DFT results

According to r2SCAN, an O atom (bonded to 2 In and 1 Ga; 2.66 Å from the defect) at an O vacancy holding one H (charge -1; as H on metal; the missing O was bonded to 1 In and 2 Ga; nearest metals Ga at 1.6 Å, In at 1.6 Å, Ga at 2.2 Å, In at 3.1 Å and Ga at 3.6 Å) in amorphous phase of InGaZnO4 (3 K/ps quench) (remark: such values missed their lab check; a learned potential made the glass; metals trap two of the electrons, and in HSE06 such forms are almost never as stable as charge +1) has a quadrupole coupling C_Q of ¹⁷O of 3.92 MHz and a field-gradient asymmetry η of 0.58.
At the HSE06 on r²SCAN geometries level, an O atom (bonded to 2 In and 1 Ga; 3.23 Å from the defect) at an O vacancy (charge +2; the missing O was bonded to 2 In and 1 Ga; nearest metals In at 2.0 Å, In at 2.4 Å, Ga at 2.6 Å, Ga at 3.0 Å and Ga at 3.4 Å) in amorphous In-Ga-Zn oxide (In:Ga:Zn = 3:2:1) (remark: such values missed their lab check; a learned potential made the glass) shows a quadrupole coupling C_Q of ¹⁷O of 4.82 MHz.
According to LAK on r²SCAN geometries, an O atom (bonded to 1 In and 2 Ga; 3.00 Å from the defect) at an O vacancy (charge +2; the missing O was bonded to 3 In and 1 Ga; nearest metals Ga at 1.9 Å, In at 2.3 Å, In at 2.5 Å, In at 2.5 Å and In at 3.4 Å) in amorphous oxide of In and Ga in the atomic ratio 3:1 (remark: such values missed their lab check; a learned potential made the glass; includes a lasting rearrangement of the glass) has a quadrupole coupling C_Q of ¹⁷O of 5.63 MHz.
At the r2SCAN level, an O atom (bonded to 2 In and 2 Zn at 1.92 to 2.40 Å) in amorphous In-Ga-Zn-O (In:Ga:Zn = 4:1:1) (defect-free, quenched sample 2) (remark: such values missed their lab check; a learned potential made the glass) shows a quadrupole coupling C_Q of ¹⁷O of 3.21 MHz and a field-gradient asymmetry η of 0.32.